Within r2SCAN+U, MgNiTc2O6 (R3) is found to have a calculated least direct gap of 1.98 eV.
Within r2SCAN+U+rVV10, CoI₂ (I-42d, No. 122) is found to have a volume of 36.0 Å³/atom.
Within r2SCAN+U, Al₂Ni₄Mg₉O₁₆ (P4/mmm, No. 123) is found to have a volume of 9.3 Å³/atom.
Within r2SCAN+U, NaCuNiF6 (Pc) is found to have a density of 4.08 g/cm³ and an energy above competing phases of 12 meV/atom.
Within r²SCAN, MgSiF₆ (P312, No. 149) is found to have an electronic permittivity by r2SCAN of 1.98.
P₂S₁₈ (P-1, No. 2) was studied in r2SCAN+D4, where its volume equals 26.5 Å³/atom.
Within r2SCAN+rVV10, KCdAs (P4/nmm) is found to have a shear modulus of 18 GPa and a Young's modulus of 46 GPa.
melilite-type MnBa₂Si₂O₇ was studied in r2SCAN+U, where its volume equals 15.7 Å³/atom.
Within r²SCAN, K2NiF4-type ZrSr₂O₄ is found to have a density of 5.07 g/cm³, an energy above competing phases of 34 meV/atom and a cohesive energy of 6.33 eV/atom.
Within r2SCAN+U, Mn7O6F2 (Imm2) is found to have a net magnetic moment of 0.33 μB/atom.
ordered Sr₀.₇₅Ca₀.₂₅FeO₃ (P4/mmm, No. 123) was studied in r²SCAN, where its net magnetic moment equals 0.77 μB/atom.
Ta₂SnO₆ (C2/c, No. 15) was studied in an optimally tuned hybrid (PBE-based), where its tuned share of exact exchange at short range equals 41.0 % and its spread of the Wannier function that it's tuned on equals 2.18 Å².
ordered CaCd₁.₅Zn₀.₅ (R-3m, No. 166) was studied in r²SCAN, where its net magnetic moment equals 0.00 μB/atom.
Mg2Cr3O8 (P63mc) was studied in r2SCAN+U, where its largest atomic moment equals 1.78 μB, its magnetisation equals 0.52 T and its lead of parallel spins over the best other order equals 1 meV per magnetic atom.
Within PET-MAD corrected by r2SCAN, by classical dynamics at 300 K, W₂ScCuO₈ (P-1, No. 2) (temperature: 1200) is found to have a linear thermal expansion at 300 K in dynamics under a potential corrected by DFT of 7.6 10⁻⁶/K.
Within r2SCAN+rVV10, Sr2NHF2 (P3m1) is found to have a density of 4.27 g/cm³, an energy above competing phases of 39 meV/atom and a cohesive energy of 4.67 eV/atom.
Within HSE, AuYTl₂Te₃ (P2₁/m, No. 11) is found to have a calculated band gap of 0.96 eV.
V₃O₂ (P4/nmm, No. 129) was studied in r²SCAN, where its size of the spin polarisation at Fermi level equals 0.0 %.
Within r²SCAN, HfCo3B2 (P6/mmm) is found to have a net magnetic moment of 0.00 μB/atom.
Measurements on BeTe (F-43m) find a band gap of 2.8 eV. Within HSE, BeTe (F-43m) is found to have a calculated band gap of 2.66 eV.
Within G0W0@r2SCAN, Cd₃Cs₂S₄ (Ibam, No. 72) (start: r²SCAN) is found to have a least direct gap by G0W0 from r2SCAN of 3.54 eV and an excess of the least direct gap over the band gap by G0W0 from r2SCAN of 0.00 eV.
LiCoAsO4 (I-42d) was studied in r2SCAN+U, where its largest atomic moment equals 2.59 μB, its magnetisation equals 0.00 T and its lead of parallel spins over the best other order equals -1 meV per magnetic atom.
Within GGA-PBE, ZnCuYP₂ (P3m1, No. 156) is found to have a net magnetic moment of 0.00 μB/atom.
Within r²SCAN, Sr2Au2ZnAs (Pmma) is found to have a bulk modulus of 56 GPa.